Q: What does GGA-PBEsol give for intermetallic TiIrNiAl (space group P4mm)?
A: The bulk modulus is 205 GPa.

Task: estimate the PET-OMAD-S (machine-learned potential) result for MgHgSeTe (space group R3m).
Answer: bulk modulus 41 GPa

Q: What does PET-OMAD-S (machine-learned potential) give for γ-magnesium silver antimonide (at 1.5 gigapascals)?
A: The bulk modulus is 69 GPa.

Q: What does MACE-MPA-0 (machine-learned potential) give for TiTa2VC4 (space group P4/mmm)?
A: The bulk modulus is 330 GPa.

Q: What does PET-OMAD-S (machine-learned potential) give for intermetallic NiCu2Al (space group P2/m)?
A: The bulk modulus is 150 GPa.

Q: What does PET-OMAD-S (machine-learned potential) give for potassium tetrabromopalladate(II) (space group P4/mmm)?
A: The bulk modulus is 12 GPa.

Task: estimate the GGA-PBEsol result for C2 Si1 Zr1 (space group P3m1).
Answer: bulk modulus 165 GPa

Task: estimate the GGA-PBEsol result for Sr4H4Br3Cl (space group I4mm).
Answer: bulk modulus 39 GPa